DFT results

When a Zn atom (bonded to 4 O; 3.66 Å from the defect) at an O vacancy (charge +2; the missing O was bonded to 2 In and 2 Zn; nearest metals In at 2.4 Å, In at 2.5 Å, Zn at 2.6 Å, Zn at 2.6 Å and Zn at 3.4 Å) in indium zinc oxide (amorphous, 1 In per 5 Zn) is calculated with LAK on r2SCAN geometries (remark: such values missed their lab check; a learned potential made the glass), the quadrupole coupling C_Q of ⁶⁷Zn is 14.9 MHz.